{"formula": "(100) ordered W0.5Mo0.5N surface", "sg": "Imm2", "case": "5.7 Å slab", "xc": "DFT (PBEsol)", "remark": "doubtful", "electronic DOS in a window of about ±0.2 eV centered on the Fermi energy [states/eV per atom]": 0.363}